We ran DD-PBE0 on low-density a-InGaZnO$_{4}$ (5.24 g/cm³) with interstitial H (Δμ = 0 relative to ½H$_{2}$, E$_{F}$ = CBM, sample 2 with 168 atoms) (remark: a learned potential made the glass; not checked against measurements) and found that its ΔE$_{f}$ of the most stable configuration among the sites, q = +1 is -0.25 eV, its minimum E$_{form}$ over sites (q = -1, non-hydride structures omitted at q = -1) is 0.18 eV and its formation energy E$_{f}$ at the most favorable site for OH with two neighboring trapped electrons at charge -1 is -0.39 eV.
When the band of the Si-O stretch of OH bonded to Si (2 modes per cell) at the reacting site before the step O-H* + Hf(NEtMe)4 → O-Hf(NEtMe)3* + HNEtMe on OH/H-terminated Si(100)-(2×1) (one of each per dimer, all OH on the same side of the dimer row) (slab model with a cell area of 1.2 nm²) is calculated with rev-vdW-DF2, the mean bond length ⟨r⟩ of the stretching bonds is 1.685 Å.